PbZnS₂ [No. 160]; GGA-PBE; energy of formation -0.5 eV per atom
Hg₁₁Ga₄P₄Cl₁₆ [No. 12]; r2SCAN+D4; mean electron mass 0.64 electron masses
HfSiCSn [No. 160]; r2SCAN+rVV10 (remark: doubtful: it includes the strain energy of another functional's geometry); energy of formation 0.3 eV per atom
ordered Ge₁.₅Si₁.₅N₄ [No. 146]; HSE06@PBE; calculated band gap 4.8 eV